Calculated properties

Calculations on triclinic RbTe₂F₉ (P1̄) with r2SCAN+rVV10 yield an average Bader volume of Rb of 24.5 Å³, an average Bader volume of Te of 15.9 Å³ and an average Bader volume of F of 15.1 Å³.

With r2SCAN, we obtain for rhombohedral MgHf₃Co₄ intermetallic (R3̄m) a colour parameter L* of 74, a CIELAB a* of 1, a yellowness (b*) of -2 and a chroma C* of 2.

Calculations on trigonal Ca₂PdAl₆ intermetallic (P3̄m1) with r2SCAN yield a size of the Pd NMR quadrupolar coupling C_Q of 34.7 MHz, a highest Pd NQR frequency of 10.4 MHz, a V_zz at the Al nucleus of -1.47 ×10²¹ V/m², a η_Q(Al) of 0.38, a size of the Al NMR quadrupolar coupling C_Q of 5.20 MHz and a highest Al NQR frequency of 1.52 MHz.

Calculations on Sc6C2NS3 (C2/m) with r2SCAN yield a distance between the nearest scandium and carbon atoms of 2.32 Å, a distance between the nearest scandium and nitrogen atoms of 2.32 Å and a distance between the nearest scandium and sulfur atoms of 2.62 Å.

With r2SCAN, we obtain for tetragonal La₂MgPd₅ intermetallic (I4mm) a density of states at the Fermi level of 0.43 per eV per atom.

With r2SCAN+rVV10, we obtain for trigonal Bi₂SbTe₃ (P3̄m1) a PDOS(E_F) of bismuth 6s orbitals per eV per atom of Bi of 0.002, a PDOS(E_F) of bismuth 6p orbitals per eV per atom of Bi of 0.017, a PDOS(E_F) of antimony 5s orbitals per eV per atom of Sb of 0.001, a PDOS(E_F) of antimony 5p orbitals per eV per atom of Sb of 0.039, a PDOS(E_F) of tellurium 5s orbitals per eV per atom of Te of 0.004 and a PDOS(E_F) of tellurium 5p orbitals per eV per atom of Te of 0.007.

With r2SCAN, we obtain for tetragonal La₂Rh₅Zn₂In intermetallic (P4/mbm) a ρλ figure of merit along the worst transport axis of 29.6 ×10⁻¹⁶ Ω m².

Calculations on monoclinic manganese titanium nitride (MnTi₅N₆) (C2/m) with r2SCAN yield a magnetic moment of 0.00 Bohr magnetons per atom.

With HSE06, we obtain for trigonal lithium scandium fluoride (Li₃ScF₆) (P3̄c1) a calculated smallest valence-to-conduction band separation at the same k-point of 9.35 eV and a calculated band gap including spin-orbit coupling of 9.35 eV.

With r2SCAN+U, we obtain for monoclinic zinc molybdenum fluoride (ZnMoF₆) (C2/m) an atomic volume of 14.2 Å³/atom.

Calculations on monoclinic CoNi₂ intermetallic (P2₁/m) with r2SCAN yield a J_s of 1.21 T and a spin polarization at the Fermi level of -75 %.

Calculations on monoclinic barium zinc silicide (Ba₂ZnSi) (P2₁/m) with r2SCAN yield a plasma frequency of 1.06 eV, a root-mean-square Fermi velocity of 2.32 ×10⁵ m/s, a ρλ of 111 ×10⁻¹⁶ Ω m², a ħω_p,min of 0.92 eV, a maximum plasma energy ħω_p of 1.26 eV and a ρ_0λ along the best axis of 88.2 ×10⁻¹⁶ Ω m².